| crystal | case | functional | Si–Si separation in the transition state (bond formed in the reaction) [Å] | saddle-point distance R(H···Si) of the bond formed in the reaction [Å] | saddle-point distance R(Si···H) of the bond broken in the reaction [Å] | lower bound on the imaginary frequency of the transition state [cm⁻¹] |
|---|---|---|---|---|---|---|
| Si(111)-(2×2) with adatoms, clean | reaction Si3H8(g) → SiH(SiH3)2* + H* (dissociative adsorption; SiH(SiH3)2 goes to the Si adatom and H to the Si rest atom) at an adatom and the nearest rest atom (bare Si and bare Si), simulation cell of area 1.54 nm² | r2SCAN+rVV10 | 2.66 | 2.07 | 1.65 | 413 |